Within LAK with a full core hole on r2SCAN geometries, an O atom (of a hydroxyl; neighbours In at 2.22 Å (which has 5 O), In at 2.25 Å (6 O), In at 2.30 Å (5 O); H at 0.969 Å; 0.97 Å from the defect) at interstitial H (charge +1; as a hydroxyl; nearest metals In at 2.6 Å, In at 2.7 Å, In at 2.7 Å, Zn at 2.7 Å and Zn at 3.6 Å) in amorphous InGaZnO4 with a low mass density of 5.24 g cm⁻³ (remark: such values missed their lab check; a learned potential made the glass) is found to have a defect-induced shift of the same atom's O K-edge onset of 2.03 eV and a shift in the center of gravity of the O K-edge absorption relative to the same atom without the defect of 0.88 eV.